Computed values

When the Ti interstitial in ordered Ga₀.₁₂₅Al₀.₈₇₅N (No. 8) (ordered alloy) is calculated with DD-RSH-CAM (remark: a lower state may be missing; less sure for a partly filled d or f shell; this method missed its lab check), the (4+/3+) level relative to the valence band maximum is 1.24 eV, the (4+/3+) level's depth below the conduction band minimum is 4.75 eV, the (3+/2+) level relative to the valence band maximum is 2.53 eV, the (3+/2+) level's depth below the conduction band minimum is 3.45 eV, the (2+/+) level relative to the valence band maximum is 4.55 eV and the (2+/+) level's depth below the conduction band minimum is 1.44 eV. When Pt on a lattice site in diamond-cubic germanium (No. 227) (total magnetization (μB): 0 for q = 0, 1 for q = -1) is calculated with DD-r2SCAN (remark: the spin is unsure), the (0/-) level relative to the valence band maximum is 0.46 eV and the (0/-) level's depth below the conduction band minimum is 0.24 eV. When Ge (Fd-3m) is measured, the defect level above the valence band is 0.04 eV (for Pt, acceptor) and the defect level below the conduction band is 0.2 eV (for Pt, acceptor, substitutional, upper level, Hall effect). We ran DD-RSH-CAM on the Zn interstitial in zirconium dioxide (No. 137) (remark: a lower state may be missing; this method missed its lab check) and found that its (2+/0) level relative to the valence band maximum is 5.72 eV and its (2+/0) level's depth below the conduction band minimum is 0.94 eV. When an Ag atom occupying a Si lattice site in β-silicon nitride is calculated with DD-RSH-CAM (remark: less sure for a partly filled d or f shell), the (+/0) level relative to the valence band maximum is 0.67 eV, the (+/0) level's depth below the conduction band minimum is 6.21 eV, the (0/-) level relative to the valence band maximum is 1.53 eV, the (0/-) level's depth below the conduction band minimum is 5.35 eV, the (-/2-) level relative to the valence band maximum is 2.41 eV and the (-/2-) level's depth below the conduction band minimum is 4.47 eV. We ran DD-r2SCAN on an O self-interstitial adjacent to an Al atom occupying a Ga lattice site in beta-gallium(III) oxide (lowest-energy structure taken separately for each charge) (remark: not checked against measurements) and found that its (+/0) level relative to the valence band maximum is 2.10 eV, its pressure coefficient of the (+1/0) transition level relative to the valence band maximum is -7 meV/GPa and its pressure coefficient of the (+1/0) transition level relative to the conduction band, as depth below the CBM is 52 meV/GPa. When a P atom occupying an O lattice site in indium gallium zinc oxide (No. 160) (3a site, CN = 3 (Ga), d_avg = 1.91 Å) is calculated with r2SCAN with HSE06 band edges (remark: a lower state may be missing; a charge may not be stable; the host's gap may be too narrow; this method missed its lab check), the (+/-) level relative to the valence band maximum is 2.96 eV and the (+/-) level's depth below the conduction band minimum is 0.06 eV. We ran DD-r2SCAN on the F interstitial adjacent to a C atom occupying an O lattice site in α-quartz silica (No. 154) (lowest-energy structure taken separately for each charge) (remark: not checked against measurements) and found that its (+/0) level relative to the valence band maximum is 3.89 eV, its pressure coefficient of the (+1/0) transition level relative to the valence band maximum is 40 meV/GPa and its pressure coefficient of the (+1/0) transition level relative to the conduction band, as depth below the CBM is 89 meV/GPa. We ran r2SCAN meta-GGA on a Si atom occupying an Al lattice site adjacent to a B atom occupying an Al lattice site in wurtzite aluminum nitride (lowest-energy structure taken separately for each charge) (remark: not checked against measurements) and found that its (+/0) level relative to the valence band maximum is 4.32 eV, its pressure coefficient of the (+1/0) transition level relative to the valence band maximum is 17 meV/GPa and its pressure coefficient of the (+1/0) transition level relative to the conduction band, as depth below the CBM is 25 meV/GPa. We ran G0W0 from r2SCAN + r2SCAN relaxation energies on interstitial W in 3C-SiC (F-43m) (remark: a lower state may be missing; spin-orbit coupling matters here, and is left out; less sure for a partly filled d or f shell; an unsure finite-size correction; not converged with the cell's size; not checked against measurements) and found that its (4+/3+) level relative to the valence band maximum is 0.33 eV. We ran DD-r2SCAN on W on a lattice site in diamond cubic silicon (No. 227) (total magnetization (μB): 2 for q = 0, 1 for q = -1) and found that its (0/-) level relative to the valence band maximum is 1.08 eV and its (0/-) level's depth below the conduction band minimum is 0.06 eV. When F on O's site in monoclinic HfO2 (P21/c) (in its lowest form at each charge) is calculated with HSE06 hybrid DFT (remark: not checked against measurements), the (+/0) level relative to the valence band maximum is 5.52 eV, the pressure coefficient of the (+1/0) transition level relative to the valence band maximum is 13 meV/GPa and the pressure coefficient of the (+1/0) transition level relative to the conduction band, as depth below the CBM is -12 meV/GPa. When a vanadium atom occupying a Ti lattice site in anatase titanium dioxide (No. 141) (lowest-energy structure taken separately for each charge) is calculated with DD-r2SCAN (remark: not checked against measurements), the (0/-) level relative to the valence band maximum is 3.08 eV, the pressure coefficient of the (0/-1) transition level relative to the valence band maximum is 15 meV/GPa and the pressure coefficient of the (0/-1) transition level relative to the conduction band, as depth below the CBM is -16 meV/GPa. When interstitial P in Dy2O3 (Ia-3) is calculated with G0W0 from r2SCAN + r2SCAN relaxation energies (remark: a lower state may be missing; the host's gap may be too narrow; a doubtful quasiparticle; not converged with the cell's size; not checked against measurements; 4f levels left out), the (+/-) level relative to the valence band maximum is 3.92 eV. When S on Ga's site in free-standing monolayer GaS is calculated with r2SCAN+rVV10 (remark: such values missed their lab check), the (-/2-) level relative to the valence band maximum is 2.91 eV, the (-/2-) level's depth below the conduction band minimum is -0.11 eV and the Fermi-level position of the -1/-2 charge-state transition, with the vacuum level as zero is -3.58 eV. When a Mo atom occupying a Ce lattice site in fluorite cerium dioxide is calculated with r2SCAN with HSE06 band edges (remark: less sure for a partly filled d or f shell; r2SCAN misplaces the host's 4f levels; the host's gap may be too narrow), the (2+/0) level relative to the valence band maximum is 2.98 eV and the (2+/0) level's depth below the conduction band minimum is 0.65 eV. We ran r2SCAN+rVV10 with spin–orbit coupling on Te on S's site in free-standing monolayer 1T-HfS2 (remark: one charge is never the lowest in HSE06 (negative U); such values missed their lab check) and found that its (2+/+) level relative to the valence band maximum is -0.49 eV, its (2+/+) level's depth below the conduction band minimum is 2.06 eV and its Fermi-level position of the +2/+1 charge-state transition, with the vacuum level as zero is -7.14 eV. We ran r2SCAN+rVV10 with spin–orbit coupling on Sb on Sn's site in free-standing monolayer 1T-SnS2 (remark: such values missed their lab check) and found that its (+/0) level relative to the valence band maximum is 1.04 eV, its (+/0) level's depth below the conduction band minimum is 0.91 eV, its Fermi-level position of the +1/0 charge-state transition, with the vacuum level as zero is -6.07 eV, its (0/-) level relative to the valence band maximum is 1.67 eV, its (0/-) level's depth below the conduction band minimum is 0.28 eV and its Fermi-level position of the 0/-1 charge-state transition, with the vacuum level as zero is -5.44 eV. When Pb on Ga's site in wurtzite GaN (P63mc) (in its lowest form at each charge) is calculated with r2SCAN meta-GGA (remark: not checked against measurements), the (+/0) level relative to the valence band maximum is 1.93 eV, the pressure coefficient of the (+1/0) transition level relative to the valence band maximum is 21 meV/GPa and the pressure coefficient of the (+1/0) transition level relative to the conduction band, as depth below the CBM is 15 meV/GPa. We ran r2SCAN+rVV10 with HSE06 band edges on Sn on Mo's site in 2H-MoS2 (P63/mmc) and found that its (0/-) level relative to the valence band maximum is 0.41 eV, its (0/-) level's depth below the conduction band minimum is 1.07 eV, its (-/2-) level relative to the valence band maximum is 0.96 eV and its (-/2-) level's depth below the conduction band minimum is 0.52 eV. When one excess Ru atom in amorphous carbon hydrogenated to 36 at.% H (lowest-energy site per supercell, averaged over supercells) is calculated with HSE06 on r2SCAN geometries (remark: not checked against measurements; the glass is a bond-switching model; inside a band), the (2+/+) level relative to the valence band maximum is -0.84 eV. We ran r2SCAN meta-GGA on the H interstitial adjacent to a Ga vacancy defect in CuAu-type In₀.₅Ga₀.₅As (ordered phase of the alloy, minimum-energy defect configuration at each q) (remark: not checked against measurements) and found that its (0/-) level relative to the valence band maximum is 0.00 eV, its pressure coefficient of the (0/-1) transition level relative to the valence band maximum is -1 meV/GPa and its pressure coefficient of the (0/-1) transition level relative to the conduction band, as depth below the CBM is 97 meV/GPa. We ran HSE06 hybrid DFT on C at the Se site of monolayer SnSe in its puckered, phosphorene-type phase (free-standing) (remark: depends on the cell's size; one charge is never the lowest in HSE06 (negative U); such values missed their lab check) and found that its (+/0) level relative to the valence band maximum is -0.11 eV, its (+/0) level's depth below the conduction band minimum is 1.71 eV and its Fermi-level position of the +1/0 charge-state transition, with the vacuum level as zero is -4.89 eV. When S on N's site in free-standing monolayer h-BN is calculated with dielectric-dependent range-separated hybrid r2SCAN (remark: such values missed their lab check), the (+/0) level relative to the valence band maximum is 4.52 eV, the Fermi-level position of the +1/0 charge-state transition, with the vacuum level as zero is -3.33 eV, the (0/-) level relative to the valence band maximum is 6.11 eV and the Fermi-level position of the 0/-1 charge-state transition, with the vacuum level as zero is -1.74 eV. When the Se vacancy in free-standing monolayer 2H-WSe₂ under 2% biaxial tensile strain is calculated with r2SCAN+rVV10 (remark: such values missed their lab check), the (0/-) level relative to the valence band maximum is 1.47 eV, the (0/-) level's depth below the conduction band minimum is -0.02 eV and the Fermi-level position of the 0/-1 charge-state transition, with the vacuum level as zero is -3.97 eV. When the C interstitial in rutile germania is calculated with DD-RSH-CAM (remark: a lower state may be missing; the host's gap may be too wide; this method missed its lab check), the (4+/2+) level relative to the valence band maximum is 2.99 eV, the (4+/2+) level's depth below the conduction band minimum is 2.24 eV, the (2+/0) level relative to the valence band maximum is 4.40 eV and the (2+/0) level's depth below the conduction band minimum is 0.83 eV. We ran rev-vdW-DF2 on CO_Se defect in free-standing single-layer 2H-MoSe₂ (remark: such values missed their lab check) and found that its (+/0) level relative to the valence band maximum is -0.15 eV, its (+/0) level's depth below the conduction band minimum is 1.64 eV, its Fermi-level position of the +1/0 charge-state transition, with the vacuum level as zero is -5.68 eV, its (0/-) level relative to the valence band maximum is 0.89 eV, its (0/-) level's depth below the conduction band minimum is 0.60 eV and its Fermi-level position of the 0/-1 charge-state transition, with the vacuum level as zero is -4.64 eV. We ran DD-r2SCAN on a Pd atom occupying an Al lattice site in α-aluminum oxide (total magnetization (μB): 2 for q = -1, 1 for q = -2) and found that its (-/2-) level relative to the valence band maximum is 6.87 eV and its (-/2-) level's depth below the conduction band minimum is 3.28 eV. We ran HSE06 hybrid DFT on a B atom occupying a C lattice site in silicon carbodiimide nitride (No. 41) (remark: the host's gap may be too narrow; not checked against measurements) and found that its (0/-) level relative to the valence band maximum is 1.63 eV and its (0/-) level's depth below the conduction band minimum is 4.18 eV. We ran r2SCAN+rVV10 with spin–orbit coupling on an adatom of O on free-standing monolayer InSe (remark: the same atoms are lower as another defect; such values missed their lab check) and found that its (2+/+) level relative to the valence band maximum is -1.06 eV, its (2+/+) level's depth below the conduction band minimum is 3.11 eV, its Fermi-level position of the +2/+1 charge-state transition, with the vacuum level as zero is -7.30 eV, its (+/0) level relative to the valence band maximum is -0.29 eV, its (+/0) level's depth below the conduction band minimum is 2.34 eV and its Fermi-level position of the +1/0 charge-state transition, with the vacuum level as zero is -6.54 eV. We ran HSE06 hybrid DFT on a C atom occupying an O lattice site in B-niobium(V) oxide (8f Wyckoff site, 2 Nb neighbours, mean distance 1.94 Å) (remark: the host's gap is unsure) and found that its (+/2-) level relative to the valence band maximum is 3.35 eV and its (+/2-) level's depth below the conduction band minimum is 0.82 eV. When a vacancy of S beside a vacancy of S in the same plane in free-standing monolayer WSSe (Janus 2H) is calculated with dielectric-dependent range-separated hybrid r2SCAN (remark: such values missed their lab check), the (0/-) level relative to the valence band maximum is 2.09 eV, the (0/-) level's depth below the conduction band minimum is 0.68 eV and the Fermi-level position of the 0/-1 charge-state transition, with the vacuum level as zero is -4.03 eV. We ran HSE06 hybrid DFT on the Ti interstitial in alpha-tin monoxide (No. 129) (remark: an unsure finite-size correction; a lower state may be missing; less sure for a partly filled d or f shell; a charge may not be stable; this method missed its lab check) and found that its (2+/+) level relative to the valence band maximum is 0.21 eV and its (2+/+) level's depth below the conduction band minimum is 0.14 eV.